DFT results

We ran PBEsol+SOC on orthorhombic IrCoLa (Imma) (remark: doubtful: it includes the strain energy of another functional's geometry) and found that its formation energy referenced to the Fd-3m phases of LaIr2 and LaCo2 is -45.83 meV per atom.